Hf1 S1 Te7 Zr3 (space group P3m1), pressurized to 4.5 GPa; r2SCAN+D3(BJ); calculated VBM–CBM gap: 0.00 eV
Ga2 Ge1 S5 (space group Cmcm); GGA-PBEsol; formation energy: -0.33 eV atom⁻¹
Hf1 Rh5 (space group Cmmm), +1% biaxial (001) strain at constant perpendicular cell length; HSE; calculated VBM–CBM gap: 0.00 eV
Cd1 Fe1 Hf2 (space group P4/mmm); GGA-PBEsol; lowest zone-centre optic mode frequency (negative when imaginary): 57.12 cm^-1
Ba3 Ge1 O5 (space group P-43m); MS2 (remark: doubtful); directional harmonic mean hole mass ⟨1/mh*⟩⁻¹: 1.032 m₀
Be1 Hg5 S3 Se3 (space group P3m1); PET-OMat-S (machine-learned potential); lowest zone-centre optic mode frequency (negative when imaginary): 14.80 cm^-1
Bi1 Mn1 O3 (space group Pm-3m); r²SCAN; magnetic moment: 0.77 μB per atom; vs experimental value: Bi1 Mn1 O3 (phase not stated): saturation moment per atom = 0.72 μB (bulk, low temperature, per perovskite unit cell)
As3 Ga4 In1 N2 (space group R3m); PET-OMat-S (machine-learned potential); formation energy: 0.00 eV atom⁻¹
Cr1 K1 Li1 O4 (space group I-4), biaxially strained by +1% in the (001) plane; HSE (remark: doubtful); directional harmonic mean hole mass ⟨1/mh*⟩⁻¹: 5.889 m₀
Ti2FePt (space group P4/mmm); SevenNet-l3i5 (machine-learned potential) (remark: doubtful: it relaxed to a cell whose proportions differ from the given one's by over 8%); formation energy: -0.68 eV atom⁻¹
Dy1 K1 Te2 (space group R-3m); GGA-PBEsol; formation energy: -1.36 eV atom⁻¹
Ba2Cu2AsSbF2 (space group P4mm), +1.2% biaxial strain in the (001) plane; HSE; calculated VBM–CBM gap: 0.00 eV
C1 Co2 (space group Pbcn), with the lattice vectors of Co2N; GGA-PBEsol; electronic density of states near the Fermi level (within about 0.4 eV): 1.117 states/eV per atom; VRH shear modulus G: 98.92 GPa; E_VRH: 267.6 GPa; isotropic Poisson ratio (VRH): 0.353; speed of sound (longitudinal, polycrystalline): 7.279 km s⁻¹; isotropic aggregate VS: 3.471 km s⁻¹
Ge1 Hf1 Si1 Ti1 (space group P2_1/m); GGA-PBEsol; formation energy: -0.77 eV atom⁻¹
Pb2MgSn2Te5 (space group R-3m); TPSS; me*: 0.19 m₀
Fe1 Mn1 Si2 Y1 (space group F222); PBEsol+DMFT; max. long-lived d moment (PM state): 1.933 μ_B; max. d-shell μ_inst: 2.568 μ_B
Bi1 F1 Te1 (space group P6_3mc); LDA; lowest zone-centre optic mode frequency (negative when imaginary): 11.22 cm^-1
Cu2 Ga3 Ni1 Sc2 Zr1 (space group Imm2); HISS; calculated VBM–CBM gap: 0.00 eV
RhCu6Pt (space group P-6m2); PET-OMat-S (machine-learned potential); VRH shear modulus G: 51.34 GPa; E_VRH: 139.7 GPa; c11: 244.5 GPa; c12: 147.7 GPa; c13: 112.0 GPa; c33: 270.4 GPa
Al1 Na1 Se2 (space group I-42d), with the lattice vectors of AgAlSe2; HSE; calculated smallest direct gap: 4.352 eV; directional harmonic mean hole mass ⟨1/mh*⟩⁻¹: 1.644 m₀
Co2 Ni1 Zn1 Zr4 (space group R-3m); r²SCAN; c33: 156.2 GPa; c44: 18.22 GPa; isotropic Poisson ratio (VRH): 0.436; speed of sound (longitudinal, polycrystalline): 4.701 km s⁻¹; isotropic aggregate VS: 1.586 km s⁻¹; Debye temperature ΘD from the average sound velocity: 210.7 K
Ti8FeCo3In4 (space group P1), at 4 GPa; HSE; electronic density of states near the Fermi level (within about 0.4 eV): 0.465 states/eV per atom
UCuP2 (space group P4/nmm); SevenNet-0 (machine-learned potential); VRH shear modulus G: 39.33 GPa; E_VRH: 104.5 GPa; c11: 177.6 GPa; c12: 80.45 GPa; c13: 76.68 GPa; c33: 114.0 GPa
As1 Ba1 Cd1 F1 (space group P4/nmm); PET-MAD-S 1.6 (machine-learned potential); formation energy: -2.11 eV atom⁻¹